Simulation summary

Formula  Case  Method  Average distance between the defect N atom and 3 neighboring Mo atoms [angstrom]  Total spin magnetic moment [μ_B]
2H-molybdenum disulfide  V_S–N_S center, 2H polytype, at the measured lattice, charge -1, C3v symmetry  DFT (r2SCAN)  1.940  2